Computed values

PBEsol run on Ba2IrCuO6 (Fm-3m, cubic) (remark: doubtful) finished: mean bond length between the Cu site and its 6 nearest neighbours = 2.091 angstrom